Computed values

orthorhombic Hf0.5Zr0.5O2(100)/amorphous Al2O3 stack, interstitial O (charge -2; 3.4 Å into the amorphous Al2O3 from the interface; nearest its centre are O at 0.0 Å, Al at 1.8 Å and Al at 1.8 Å) in a stack | PBEsol on HSE06 geometries (remark: atoms' shifts narrowly missed their lab check; one small model of the interface; the alloy is an ordered stand-in; includes a wider rearrangement of the stack; a lower structure may be missing) | initial-state Al 2p binding-energy shift caused by the defect (mean over 2 atoms 1.8 Å from the defect's centre) -0.55 eV | initial-state Al 2p binding-energy shift caused by the defect (one atom 1.9 Å from the defect's centre) -0.64 eV | initial-state O 1s binding-energy shift caused by the defect (one atom 2.3 Å from the defect's centre) -1.54 eV | initial-state O 1s binding-energy shift caused by the defect (mean over 2 atoms 2.5 Å from the defect's centre) -0.64 eV | initial-state O 1s binding-energy shift caused by the defect (one atom 2.7 Å from the defect's centre, the lower in value of 2 sorts there) -0.57 eV | initial-state O 1s binding-energy shift caused by the defect (one atom 2.7 Å from the defect's centre, the higher in value of 2 sorts there) -0.19 eV
amorphous Al2O3 capped with amorphous HfO2, O vacancy (charge +2; 3.1 Å into the amorphous Al2O3 from the interface; nearest its centre are O at 1.2 Å, Al at 1.7 Å and Al at 1.9 Å) in a stack | PBEsol on HSE06 geometries (remark: atoms' shifts narrowly missed their lab check; one small model of the interface; atoms move off their sites; the defect has rebonded away from its first site) | initial-state Al 2p binding-energy shift caused by the defect (one atom 3.0 Å from the defect's centre) 0.81 eV | initial-state Al 2p binding-energy shift caused by the defect (one atom 3.3 Å from the defect's centre) 0.33 eV | initial-state O 1s binding-energy shift caused by the defect (one atom 3.5 Å from the defect's centre) 1.28 eV | initial-state O 1s binding-energy shift caused by the defect (one atom 3.6 Å from the defect's centre) 0.28 eV